Computed values

With DFT-r2SCAN, we obtain for β-AlLi5O4 a crystallographic density D_x of 2.26 g cm⁻³, an energy above the lowest-energy combination of other phases of 5 meV/atom and a cohesive energy (E_coh) of 4.67 eV/atom. In the lab, AlLi5O4 (phase not stated) shows a density of 2.22 g/cm³. With r²SCAN+rVV10, we obtain for barium mercury oxide (BaHgO2) [No. 166] a crystallographic density D_x of 6.57 g cm⁻³, an energy above the lowest-energy combination of other phases of -127 meV/atom and a cohesive energy (E_coh) of 3.96 eV/atom. With DFT-r2SCAN, we obtain for intermetallic LuNiGa4 [No. 63] a crystallographic density D_x of 8.70 g cm⁻³, an energy above the lowest-energy combination of other phases of -2 meV/atom, a cohesive energy (E_coh) of 3.90 eV/atom and a total DOS at the Fermi energy of 0.27 per eV per atom. Calculations on K3RhCl6 [P21/c] with DFT-r2SCAN yield a crystallographic density D_x of 2.59 g cm⁻³, an energy above the lowest-energy combination of other phases of 23 meV/atom and a cohesive energy (E_coh) of 3.28 eV/atom. With r²SCAN+rVV10, we obtain for LiBiTeO6 [P312] a crystallographic density D_x of 6.41 g cm⁻³, an energy above the lowest-energy combination of other phases of 140 meV/atom and a cohesive energy (E_coh) of 3.85 eV/atom. Calculations on gallium ruthenium chloride (GaRuCl5) [No. 15] with DFT-r2SCAN yield a crystallographic density D_x of 3.55 g cm⁻³, an energy above the lowest-energy combination of other phases of 81 meV/atom and a cohesive energy (E_coh) of 3.17 eV/atom. Calculations on actinium ruthenium germanide (AcRuGe) [No. 109] with DFT-r2SCAN yield a crystallographic density D_x of 9.24 g cm⁻³, an energy above the lowest-energy combination of other phases of 126 meV/atom, a cohesive energy (E_coh) of 5.10 eV/atom and a total DOS at the Fermi energy of 1.02 per eV per atom. With DFT-r2SCAN, we obtain for potassium gold hydride (KAuH2) [No. 123] a crystallographic density D_x of 5.65 g cm⁻³, an energy above the lowest-energy combination of other phases of 8 meV/atom and a cohesive energy (E_coh) of 2.52 eV/atom. With DFT-r2SCAN, we obtain for half-Heusler CuMgSn a crystallographic density D_x of 5.83 g cm⁻³, an energy above the lowest-energy combination of other phases of -34 meV/atom, a cohesive energy (E_coh) of 3.13 eV/atom and a total DOS at the Fermi energy of 0.34 per eV per atom. With r²SCAN+rVV10, we obtain for Ba3HfTi2O9 [Cm] a crystallographic density D_x of 6.95 g cm⁻³, an energy above the lowest-energy combination of other phases of 5 meV/atom and a cohesive energy (E_coh) of 6.82 eV/atom. Calculations on barium platinum arsenide (BaPtAs) [No. 187] with DFT-r2SCAN yield a crystallographic density D_x of 8.65 g cm⁻³, an energy above the lowest-energy combination of other phases of 21 meV/atom, a cohesive energy (E_coh) of 4.66 eV/atom and a total DOS at the Fermi energy of 0.55 per eV per atom. With DFT-r2SCAN, we obtain for intermetallic Y2NiRu [No. 225] a crystallographic density D_x of 7.20 g cm⁻³, an energy above the lowest-energy combination of other phases of 10 meV/atom, a cohesive energy (E_coh) of 5.14 eV/atom and a total DOS at the Fermi energy of 0.35 per eV per atom. Calculations on intermetallic NiIn2 [No. 123] with DFT-r2SCAN yield a crystallographic density D_x of 8.19 g cm⁻³, a cohesive energy (E_coh) of 3.29 eV/atom and a total DOS at the Fermi energy of 0.46 per eV per atom. Calculations on B2Ir6Sb2Sn3 [No. 189] with DFT-r2SCAN yield a crystallographic density D_x of 13.59 g cm⁻³, an energy above the lowest-energy combination of other phases of 109 meV/atom, a cohesive energy (E_coh) of 5.61 eV/atom and a total DOS at the Fermi energy of 0.38 per eV per atom. Calculations on cesium magnesium hydride (CsMgH3) [No. 166] with DFT-r2SCAN yield a crystallographic density D_x of 3.20 g cm⁻³, an energy above the lowest-energy combination of other phases of -1 meV/atom and a cohesive energy (E_coh) of 2.21 eV/atom. Calculations on intermetallic ThPtZn [No. 62] with DFT-PBEsol yield a crystallographic density D_x of 13.47 g cm⁻³ and a total DOS at the Fermi energy of 0.54 per eV per atom. With DFT-r2SCAN, we obtain for AsSSrY [No. 160] a crystallographic density D_x of 4.47 g cm⁻³, an energy above the lowest-energy combination of other phases of 95 meV/atom and a cohesive energy (E_coh) of 4.98 eV/atom. Calculations on beta-BiCsS2 [No. 14] with r²SCAN+rVV10 yield a crystallographic density D_x of 5.07 g cm⁻³, an energy above the lowest-energy combination of other phases of 30 meV/atom and a cohesive energy (E_coh) of 3.27 eV/atom. With DFT-r2SCAN, we obtain for MoO6Te [No. 148] a crystallographic density D_x of 5.50 g cm⁻³, an energy above the lowest-energy combination of other phases of 56 meV/atom and a cohesive energy (E_coh) of 4.56 eV/atom. Calculations on scandium ruthenium palladium phosphide (ScRu3Pd3P4) [No. 174] with DFT-r2SCAN yield a crystallographic density D_x of 8.34 g cm⁻³, a cohesive energy (E_coh) of 5.15 eV/atom and a total DOS at the Fermi energy of 0.289 per eV per atom. Calculations on intermetallic NbRh5 [No. 166] with DFT-PBE yield a crystallographic density D_x of 11.56 g cm⁻³, an energy above the lowest-energy combination of other phases of 19 meV/atom, a cohesive energy (E_coh) of 6.27 eV/atom and a total DOS at the Fermi energy of 0.97 per eV per atom. With DFT-r2SCAN, we obtain for actinium zinc titanium oxide (Ac2ZnTiO6) [No. 225] a crystallographic density D_x of 8.66 g cm⁻³, an energy above the lowest-energy combination of other phases of -11 meV/atom and a cohesive energy (E_coh) of 6.28 eV/atom. With DFT-r2SCAN, we obtain for cubic K2O3Sn2 a crystallographic density D_x of 4.13 g cm⁻³ and a cohesive energy (E_coh) of 3.98 eV/atom. Measurements on K2O3Sn2 (rhombohedral, R-3m) find a density of 3.98 g/cm³. Calculations on intermetallic LiBaBi [No. 194] with r²SCAN+rVV10 yield a crystallographic density D_x of 5.92 g cm⁻³, an energy above the lowest-energy combination of other phases of -70 meV/atom and a cohesive energy (E_coh) of 3.17 eV/atom.